Vanadium at a substitutional site in Ta (tantalum) (Im-3m) (1 in 32) was studied in PET-OMat-S (machine-learned potential), where its substitution energy equals 0.2 eV.

The Bi_Sn defect in SnSi5C6 (R3) (1 in 4) was studied in PBEsol, where its substitution energy equals 3.2 eV.

Within r2SCAN, Co substituting for Fe in FeNi3B4 (Pm) (1 in 4) (remark: doubtful: it includes the strain energy of another functional's geometry) is found to have a substitution energy of 0.0 eV.

Within MACE-MPA-0 (machine-learned potential), the Cl_S defect in WSSe (P-3m1) (1 in 8) (remark: doubtful: it includes the strain energy of another functional's geometry) is found to have a substitution energy of 0.8 eV.

Within PBE, P substituting for S in BaNa2S2 (P-3m1) (1 in 12) (remark: doubtful: it includes the strain energy of another functional's geometry) is found to have a substitution energy of 3.4 eV.

The Sc_Hf defect in AlB2-type hafnium diboride (1 in 8) was studied in PET-OMAD-S (machine-learned potential), where its substitution energy equals 0.2 eV.

Within PBE, the Pb_Sc defect (site 1 of 2) in Sc3In2N5 (C2/m) (1 in 9) is found to have a substitution energy of 6.8 eV.

The Se_Te defect in SnPbTe2 (R-3m) (1 in 14) was studied in LDA (remark: doubtful: it includes the strain energy of another functional's geometry), where its substitution energy equals -0.2 eV.

The La_Ce defect in CeMo2CSi2 (Cmmm) (under +1% of biaxial strain in the (110) plane (on the ordered crystal's own axes), 1 in 4) was studied in PET-OMat-S (machine-learned potential), where its substitution energy equals 0.2 eV.

The Lu_Y defect in M'-type yttrium tantalate (1 in 4) was studied in PBE, where its substitution energy equals -0.1 eV.

The Te_S defect (site 5 of 5) in Hf3S5Se (P3m1) (1 in 20) was studied in PET-OMat-S+D3(BJ) (machine-learned potential), where its substitution energy equals 1.5 eV.

Within r2SCAN, the Mn_Cr defect in TiCrP (P-62m) (1 in 9) is found to have a substitution energy of -0.3 eV.

The Cd_Al defect (next to 2 Ir and 6 Rh) in IrRh2Al3 (C2/m) (1 in 12) was studied in PET-OMAD-S (machine-learned potential), where its substitution energy equals 2.2 eV.

Within PBE, the Si_Pb defect in fluorite-type lead fluoride (1 in 8) is found to have a substitution energy of 1.0 eV.

Within PET-OMat-S (machine-learned potential), the Nb_Mo defect (site 2 of 2) in WMo3N4 (P-3m1) (1 in 12) is found to have a substitution energy of -1.1 eV.

Within PET-OMat-S+D3(BJ) (machine-learned potential), the Se_I defect (next to 2 Cd) in CdMgBr2I2 (Pmm2) (1 in 8) is found to have a substitution energy of 1.7 eV.

Within PBEsol, the Na_Ca defect in SrCaTi2O6 (I-42m) (1 in 4) is found to have a substitution energy of 4.5 eV.

The Te_Cl defect in Na2HCl (R-3m) (under -0.8% of biaxial strain in the (0001) plane ({111} on the underlying cubic axes), 1 in 7) was studied in PET-OMat-S+D3(BJ) (machine-learned potential), where its substitution energy equals 4.1 eV.

Hf substituting for Ta in TaNbCo4 (F-43m) (1 in 4) was studied in SCAN (remark: doubtful: it includes the strain energy of another functional's geometry), where its substitution energy equals -0.5 eV.

The Bi_S defect in Ag4SSe (Amm2) (1 in 4) was studied in PET-OMat-S (machine-learned potential), where its substitution energy equals 1.3 eV.

The Ge_In defect in ε-indium sulfide (1 in 12) was studied in SevenNet-0 (machine-learned potential), where its substitution energy equals 1.0 eV.

The Mo_Hf defect in HfNbCN (R3m) (1 in 7) was studied in MACE-MPA-0 (machine-learned potential), where its substitution energy equals 2.5 eV.

Within PBE, Mg substituting for Li in rock-salt LiCl (Fm-3m) (1 in 27) (remark: doubtful: it includes the strain energy of another functional's geometry) is found to have a substitution energy of 3.1 eV.

The As_O defect (next to 5 Mg and 1 Zn) in Mg4ZnO5 (C2/m) (1 in 15) was studied in LAK (remark: doubtful: it includes the strain energy of another functional's geometry), where its substitution energy equals 10.3 eV.